[HSE06 + spin-orbit coupling] Cd0.5625Mg0.4375Se/MgSe on MgSe(001): conduction band offset (MgSe relative to Cd0.5625Mg0.4375Se) = 0.785 eV, valence band offset (Cd0.5625Mg0.4375Se relative to MgSe) = 0.539 eV, calculated E_g(Cd0.5625Mg0.4375Se) = 2.200 eV, calculated E_g(MgSe) = 3.524 eV
[HSE06 + spin-orbit coupling] Al0.25Ga0.75N/Al0.375Ga0.625N on AlN(0001): conduction band offset (Al0.375Ga0.625N relative to Al0.25Ga0.75N) = 0.159 eV, calculated E_g(Al0.25Ga0.75N) = 3.856 eV, calculated E_g(Al0.375Ga0.625N) = 4.133 eV
[HSE06 + spin-orbit coupling] In0.8125Ga0.1875As/InAs on GaP0.1875Sb0.8125(001): conduction band offset (InAs relative to In0.8125Ga0.1875As) = -0.038 eV, valence band offset (In0.8125Ga0.1875As relative to InAs) = -0.048 eV, calculated E_g(In0.8125Ga0.1875As) = 0.402 eV, calculated E_g(InAs) = 0.315 eV
[HSE06 + spin-orbit coupling] In0.0625Al0.9375N/GaN on AlN(0001): conduction band offset (GaN relative to In0.0625Al0.9375N) = -0.968 eV, calculated E_g(In0.0625Al0.9375N) = 4.974 eV, calculated E_g(GaN) = 3.325 eV
[HSE06 + spin-orbit coupling] Hg0.625Mg0.375Se0.875Te0.125/CdSSe (Se content 93.75%) heterostructure grown on GaSb(001): conduction band offset (CdS0.0625Se0.9375 relative to Hg0.625Mg0.375Se0.875Te0.125) = 0.297 eV, valence band offset (Hg0.625Mg0.375Se0.875Te0.125 relative to CdS0.0625Se0.9375) = 0.309 eV, calculated E_g(Hg0.625Mg0.375Se0.875Te0.125) = 0.807 eV, calculated E_g(CdS0.0625Se0.9375) = 1.412 eV
[a dielectric-dependent hybrid + spin-orbit coupling] PbZr0.25Ge0.75O3/PbTiO3 heterostructure grown on PbTiO3(001) (remark: this method failed a lab check: barrier for electrons): conduction band offset (PbTiO3 relative to PbZr0.25Ge0.75O3) = -0.405 eV
[HSE06 + spin-orbit coupling] In0.5Ga0.5As0.8125P0.1875/In0.9375Al0.0625As0.4375P0.5625 on InP(001): conduction band offset (In0.9375Al0.0625As0.4375P0.5625 relative to In0.5Ga0.5As0.8125P0.1875) = 0.080 eV, valence band offset (In0.5Ga0.5As0.8125P0.1875 relative to In0.9375Al0.0625As0.4375P0.5625) = 0.165 eV, calculated E_g(In0.5Ga0.5As0.8125P0.1875) = 0.789 eV, calculated E_g(In0.9375Al0.0625As0.4375P0.5625) = 1.034 eV
[HSE06 + spin-orbit coupling] AlAs0.0625Sb0.9375/In0.125Ga0.875Sb on GaSb(001): conduction band offset (In0.125Ga0.875Sb relative to AlAs0.0625Sb0.9375) = -0.522 eV, valence band offset (AlAs0.0625Sb0.9375 relative to In0.125Ga0.875Sb) = -0.527 eV, calculated E_g(AlAs0.0625Sb0.9375) = 1.502 eV, calculated E_g(In0.125Ga0.875Sb) = 0.453 eV